Crystal	Symmetry	Method	Remark	Formation energy [eV/atom]	experimental value
germanium(II) telluride (GeTe)	Cmcm, no. 63	LAK	doubtful: it includes the strain energy of another functional's geometry	0.00	GeTe (R3m): formation enthalpy -32.64 kJ/mol (298 K)
RhPt5	C2/m, no. 12	r²SCAN+SOC	doubtful: it includes the strain energy of another functional's geometry	0.00	-
Au3Cu2	C2/m, no. 12	rev-vdW-DF2	doubtful: it includes the strain energy of another functional's geometry	-0.03	-
SnGe6Pb	R3m, no. 160	hybrid DFT (HSE06)	-	0.16	-
ZrNiCuAl	P-6m2, no. 187	WC	-	-0.52	-
NaBaSF	P4/nmm, no. 129	PET-MAD-S 1.6 (machine-learned potential)	-	-2.68	-
In3GaTe2SeS	Cm	LAK	doubtful: it includes the strain energy of another functional's geometry	-0.58	-
AuSCl	P-1, no. 2	r²SCAN+rVV10	-	-0.30	-
YSc3C2	R-3m	MS-B86bl	-	-0.47	-
Mn4Fe2SiGe5	Immm	DFT (PBEsol)	-	-0.21	-
TiGeTe	P4/nmm, no. 129	hybrid DFT (HSE06)	-	-0.63	-
Ag6N2O6SeS	R3	r²SCAN+D3(BJ)	-	-0.28	-
Fr2K4I4BrCl	Cm	rSCAN	doubtful: it includes the strain energy of another functional's geometry	-1.85	-
Sc2MnNiAu8	I4/mmm, no. 139	r²SCAN+rVV10	-	-0.45	-
Sr2AgZn	Fm-3m, no. 225	hybrid DFT (HSE06)	doubtful: it includes the strain energy of another functional's geometry	-0.15	-
ScTiCuGa	P4mm, no. 99	MACE-MPA-0 (machine-learned potential)	doubtful: it relaxed to a cell whose proportions differ from the given one's by over 8%	-0.32	-
NiCuSn4	P4/mmm, no. 123	SevenNet-0 (machine-learned potential)	-	-0.10	-
NiCuAl2	Cm, no. 8	SevenNet-0 (machine-learned potential)	-	-0.44	-
As5P3	P3m1, no. 156	RPA@r²SCAN	-	0.05	-
TaMoW2	P2/m, no. 10	SG4	-	-0.08	-
CaIn2Se4	Fd-3m, no. 227	WC	doubtful: it includes the strain energy of another functional's geometry	-0.85	-
In3Al3As2N3Sb	Cm	DFT (PBEsol)	-	-0.19	-
MoIr2Si2	P-3m1, no. 164	DFT (r2SCAN)	-	-0.35	-
La2Cu2In	Immm, no. 71	DFT (r2SCAN)	-	-0.36	-
MgCdZn4Se2Te4	C222, no. 21	DFT-LDA	-	-0.42	-
In2C3N6	C2/m, no. 12	DFT (PBEsol)	-	0.15	-
AgInSn	Ima2, no. 46	hybrid DFT (HSE06)	-	0.01	-
CsAgSiF6	P312, no. 149	DFT (PBEsol)	-	-2.69	-
YPdCu4	R3m, no. 160	r²SCAN-L	-	-0.30	-
Li2TlGaTe4	I-4	optB88-vdW	doubtful: it includes the strain energy of another functional's geometry	-0.54	-
LiMnSb	P4/nmm, no. 129	MACE-MPA-0 (machine-learned potential)	not the ground state	-0.14	-
PdV	Pm-3m, no. 221	PET-OMat-S (machine-learned potential)	-	0.03	-